Simulation summary

GGA-PBEsol predicts that In3As2Sb (P3m1) (-1.5% uniaxial strain along [11-20]) has an E(ε) − E(0) of 1.115 meV per atom and a uniaxial stress (tension positive) of -0.891 GPa. GGA-PBEsol predicts that rhombohedral S3Sn2Te (R-3m, No. 166) (+2% uniaxial deformation along [11-20]) has a mean atomic volume of 25.7 Å^3/atom. PBE+U gives orthorhombic NaO4SiV (Cmcm, No. 63) a net magnetization of 0.00 μB per atom. SevenNet-l3i5 (machine-learned potential) gives glaserite-type Cr2K3NaO8 (-2% uniaxial deformation along [0001]) an E(ε) − E(0) of 1.244 meV per atom and a uniaxial stress (tension positive) of -1.228 GPa.